Calculated properties

Crystal & Symmetry & Case & Theory & Remark & Result \\
\hline
In-Ga-Zn oxide (amorphous, 1:4:1 metal atomic ratio) & - & Ga atom (neighbours O at 1.87, 1.87, 1.91 and 2.01 Å; H at 1.80 Å; nearest metal In at 2.95 Å; 1.8 Å from the defect) at interstitial H (charge -1; as H on metal; nearest metals Ga at 1.8 Å, In at 1.9 Å, Ga at 2.8 Å, Ga at 3.0 Å and Zn at 3.2 Å) & DFT (r2SCAN) & such values missed their lab check; a learned potential made the glass; usually not the lowest form at this charge & quadrupole coupling C_Q of ⁷¹Ga 20.9 MHz; field-gradient asymmetry η 0.10 \\
the reaction SiH2Cl2* → SiHCl2* + H* on Si-terminated TaSi2(10-12) precovered with 6.5 I per nm² & - & 1.53 nm² cell & harmonic transition-state theory on rev-vdW-DF2 & this method missed its lab check on clean surfaces' barriers; the surface itself rearranges; an adsorbed state may be short-lived; it may split as it lands; the barrier may be too high, as the path starts above the reactants' lowest state; the layer rearranges into a higher form than its reference, and a lower one may exist; the search may have missed a lower arrangement of the layer & log10 of the forward rate constant in s⁻¹ (200 °C) -15.9; log10 of the forward rate constant in s⁻¹ (300 °C) -11.0; log10 of the forward rate constant in s⁻¹ (400 °C) -7.7 \\
breaking of the Si-N bond in a cluster model of SiCN, Si(CH2SiH3)(OH)2-NHSiH3, by H3PO4 with H3O⁺ participation in the aqueous phase & - & 3 further explicit waters, etchant at 1 mol/L, its parts already together, associative path & LC-ωPBE-D3(BJ)/SMD//B3LYP-D4 & this method missed its lab check; in ωB97M-V/SMD it lies below a neighboring minimum, so is no barrier from that side & Gibbs energy of the second transition state relative to the separated reactants (Si-N breaks, 25 °C) 9.4 kJ/mol \\
non-crystalline SiO2 with 4.1 F atoms per square nanometre & - & etch step (*O)SiF3 + CF3(g) → *O• + SiF3(CF3)(g) (CF3• breaking the last Si-O back bond, from the Si side; once the site has reacted with 1 HF), at a site where one Si atom starts bonded to F at 1.56, F at 1.56, F at 1.57, O at 1.60 Å, 1.45 nm² cell & transition-state theory on HSE06-D3(BJ)//r2SCAN+rVV10 with a ωB97M-V cluster correction & r2SCAN+rVV10 missed its lab check on barriers; one patch of a glass that a learned potential made; one site of one small amorphous model; semilocal DFT tends to lower or remove radicals' barriers; the products lie above the transition state; the surface is metastable, as it has a lower form & log10 of the rate of crossing the barrier in s⁻¹ (from the gas at 1 Torr, per free site, 25 °C) -42.9; log10 of the rate of crossing the barrier in s⁻¹ (from the gas at 1 Torr, per free site, 250 °C) -23.9; log10 of the rate of crossing the barrier in s⁻¹ (from the gas at 1 Torr, per free site, 600 °C) -13.5; log10 of the rate constant of crossing the barrier in s⁻¹ (from the adsorbed state, 25 °C) -36.1; log10 of the rate constant of crossing the barrier in s⁻¹ (from the adsorbed state, 250 °C) -15.7; log10 of the rate constant of crossing the barrier in s⁻¹ (from the adsorbed state, 600 °C) -4.8 \\
Ge(111) terminated with 1 ML Cl (one per top Ge atom) and carrying an extra 9.6 Cl/nm² & - & 1.25 nm² cell & RPBE//r2SCAN+rVV10 & a rebuilt layer, which a real surface needn't reach; r2SCAN+rVV10 missed its lab check on level shifts & shift of the vacuum level from the unmodified surface (against the potential deep in the slab) 0.47 eV \\
the reactant complex of the gas-phase protolysis Ti(CH3O)3I + CH3OH → Ti(CH3O)4 + HI & - & singlet & PW6B95-D3(BJ)//ωB97X-D3(BJ) & not checked against measurements & enthalpy at 298 K relative to the separated reactants -43.5 kJ/mol \\
Cl on O's site in amorphous Ga-Zn oxide (Ga:Zn = 1:5) & - & at an O site originally bonded to Zn at 1.82 Å, Zn at 2.05 Å, Zn at 2.12 Å, Zn at 2.18 Å & hybrid DFT (HSE06) & a learned potential made the glass; not checked against measurements; one site in one model; one of its charges may have a lower form; includes a lasting rearrangement of the glass; in a larger cell the conduction band may take its electrons & transition level below conduction band (+1/-1) -0.68 eV \\
free-standing (001) slab of polar orthorhombic (Pca21) Hf0.5Zr0.5O2 with 6 cation layers & - & polar axis c, Hf and Zr in alternate planes, 1×2 cell, with 2 × (OH⁻ added on the positive face and H⁺ added on the negative face), doped with 1 La for Hf and 1 F for O per 53 Å² cell, dopants in the outermost cation layer at the polarization's positive face & r2SCAN+rVV10 & not checked against measurements & solution energy (taking up hexagonal La2O3 and HF and giving off monoclinic HfO2 and H2O) -2.397 eV per La \\
substitutional Cl on the O site in amorphous In-Zn-O (In:Zn = 2:1) & - & at an O site originally bonded to In at 2.11 Å, In at 2.14 Å, In at 2.16 Å, Zn at 2.39 Å & hybrid DFT (HSE06) & a learned potential made the glass; not checked against measurements; one site in one model & Fermi level, counted upwards from the conduction band minimum, at which the ion takes two electrons and parts into a neutral O vacancy and a distant ion (charge +1) 0.96 eV \\
a-HfO2 with OH coverage of 6.7 nm⁻² & - & surface Hf atom (bonded to 6 O, and to O of the adsorbate; 3.3 Å below the adsorbate-free surface's top heavy atom; one of 2 alike) beside intact adsorbed Ti(OMe)4, coverage 0.84 per nm² & r2SCAN on r2SCAN+rVV10 geometries & one small patch, and a learned potential made the glass; a bond of the surface opens & Bader charge of Hf (ground state) 2.63 e; Bader charge of Hf (with the core hole, counting its charge) 2.77 e \\
Si-on-Ga substitutional defect near the amorphous Al2O3/amorphous InGa3Zn2O8 heterointerface & - & 0.3 Å into the amorphous InGa3Zn2O8 from interface 1, at a site bonded to 4 O, Fermi level at the VBM of amorphous InGa3Zn2O8, against Si and α-Ga & DFT (r2SCAN) & one site in one model; not checked against measurements & formation energy (charge +1) -4.07 eV \\
4H-SiC & - & v_C–P_Si, on the hexagonal site of Si and the quasi-cubic site of C, net spin 1 μB at charge 0 and 0 μB at charge -1 & DFT (r2SCAN) & such barriers missed their lab check, and real ones can be far lower & classical capture barrier from the configuration-coordinate curves (electron capture at charge 0) 0.00 eV; Marcus capture barrier (electron capture at charge 0) 0.00 eV; Marcus capture barrier (hole capture at charge -1) 1.07 eV \\
SiOₓ glass (x = 1.75, simulated as Si40O70) & - & one He atom, at one cell's bottleneck, in a ring of 7 Si and 7 O atoms, centred 2.07 Å from the nearest atom of the undisturbed glass, closest contact He to O 2.28 Å & r2SCAN+rVV10 & the glass is a bond-switching model & length of the hop over the barrier 5.0 Å; largest net move of an atom of the glass in the hop over the barrier 0.1 Å; barrier of that single hop from its shallower side (at coarser settings) 0.35 eV; barrier of that single hop from its deeper side (at coarser settings) 0.42 eV \\
ordered Hf0.5Zr0.5O2 & No. 7 & Ga_Hf–F_O, polar orthorhombic phase, Hf and Zr in alternate (001) planes, charge +1, spin 1/2, on the O site with 2 Hf and 1 Zr at a mean 2.11 Å, about C1 symmetry, nucleus: Zr with 7 O at 2.02 to 2.37 Å, 2.37 Å from the atom with the most spin & hybrid DFT (HSE06) & a lower, rearranged state exists; the isotropic part is numerically unsure by about 3 MHz; the isotropic part lacks core polarization & principal ⁹¹Zr hyperfine value (smallest in size) 7.77 MHz; principal ⁹¹Zr hyperfine value (middle in size) 8.35 MHz; principal ⁹¹Zr hyperfine value (largest in size) 9.06 MHz \\
initially bare InP(110), after adsorbing 10.9 I per nm² & - & 1.47 nm² cell & r2SCAN+rVV10 & a rebuilt layer, which a real surface needn't reach & mean Bader charge before the modification (lifted surface P bonded to 1 I of the added atoms) -0.82 e; mean Bader charge after the modification (lifted surface P bonded to 1 I of the added atoms) -0.10 e; mean length of the intact back bonds to In before the modification (lifted surface P bonded to 1 I of the added atoms) 2.509 Å; mean length of the intact back bonds to In after the modification (lifted surface P bonded to 1 I of the added atoms) 2.553 Å \\
atomic Al adsorbed on Al/Co-terminated CoAl(110) precovered with 6.6 O per nm² & - & 0.91 nm² cell & rev-vdW-DF2 & - & net Bader charge on the adsorbate 1.33 e; work function change on adsorption -0.61 eV; highest harmonic wavenumber of the adsorbate 338 cm-1 \\
Ta4N5 & No. 87 & O_i defect, most stable site, O next to 3 Ta and 4 N, O taken from O2 gas & DFT (r2SCAN) & not checked against measurements & solution energy (without zero-point energy) 0.57 eV; solution energy (with zero-point energy) 0.64 eV \\
gas-phase dissociation MnCp(CO)(PH3) → Mn(CO)(PH3) + Cp & - & - & PBE0-D3(BJ)//ωB97X-D3(BJ) & not checked against measurements; a ground state's spin is unsure & bond dissociation energy at 0 K 3.50 eV \\
In-Ga-Zn oxide (amorphous, 2:1:3 metal atomic ratio) & - & 10 non-hydroxyl O atoms (those within 4 Å of the defect) at interstitial H (charge -1; as a hydroxyl; nearest metals Zn at 2.3 Å, Zn at 2.4 Å, Ga at 2.7 Å, Zn at 2.9 Å and Ga at 3.0 Å) & DFT (r2SCAN) & not checked against measurements; a learned potential made the glass; it may ionize in a larger cell; metals trap two of the electrons, and in HSE06 such forms are almost never as stable as charge +1; without the cell's charged background, about 0.2 eV higher per unit of positive charge & mean initial-state O 1s binding-energy shift (relative to the same atoms without the defect) -0.15 eV \\
gas-phase ion-pair formation e⁻ + GaH(NMe2) → GaH⁻ + NMe2⁺ (rearranged) + e⁻ & - & - & CCSD(T)//ωB97X-D3(BJ) & not checked against measurements & thermochemical threshold energy at 0 K 7.31 eV \\
intermediate of the gas-phase ligand exchange Rh(CH2CHCH2)3 + Al(N(CH3)2)3 → Rh(CH2CHCH2)2(N(CH3)2) + Al(CH2CHCH2)(N(CH3)2)2 & - & singlet, with both the old and the new bonds & PW6B95-D3(BJ)//ωB97X-D3(BJ) & not checked against measurements & enthalpy at 298 K relative to the separated reactants -38.9 kJ/mol \\
In-Ga-Zn oxide (amorphous, 2:3:1 metal atomic ratio) & - & Ga atom (bonded to 5 O; 2.82 Å from the defect) at an O vacancy with one H 2.9 Å away (charge -1; as H on metal; the missing O was bonded to 1 In and 2 Ga; the metals nearest to the vacant site are Ga at 1.4 Å, Ga at 1.6 Å, In at 2.2 Å, Ga at 2.8 Å and Ga at 3.5 Å) & DFT (r2SCAN) & such values missed their lab check; a learned potential made the glass; metals trap two of the electrons, and in HSE06 such forms are almost never as stable as charge +1 & quadrupole coupling C_Q of ⁷¹Ga -16.1 MHz; field-gradient asymmetry η 0.60 \\
polar orthorhombic (Pca21) Hf0.25Zr0.75O2 with Gd on 12.5% of the cation sites and compensating vacancies on 3.12% of the O sites & - & stress-free, one quasi-random Zr21Hf7Gd4O62 cell, uniform polarization reversal through the tetragonal structure & r2SCAN+rVV10 & not checked against measurements; the polar phase is strongly distorted; a more distorted form of the stress-free polar phase is lower; the tetragonal structure is distorted; the reversed state isn't stable & barrier to reach the tetragonal phase 5.0 meV per formula unit \\
reaction of aqueous OH⁻ with SiH2(NH2)-H (H-rich nitride or polysilazane cluster) that breaks the Si-H bond & - & 3 further explicit waters, etchant at 1 mol/L, associative path & B3LYP-D4/C-PCM & this method missed its lab check & Gibbs energy rise at 25 °C (between the two points that set ωB97M-V's barrier) 46.9 kJ/mol \\